r²SCAN gives monoclinic LaAcO2(O2) in Cm, no. 8 a ΔE(VB1–VB2) of 0.09 eV. r²SCAN+rVV10 predicts that orthorhombic barium tin oxide (Ba3Sn2O7) in Cmmm, no. 65 has a ΔE(VB1–VB2) of 0.04 eV. r²SCAN predicts that hexagonal zinc molybdenum nitride (ZnMoN2) in P6_3/mmc, no. 194 has a ΔE(VB1–VB2) of 0.93 eV. r²SCAN+rVV10 predicts that LiBa2GaSe4 in P21/m has a ΔE(VB1–VB2) of 0.15 eV.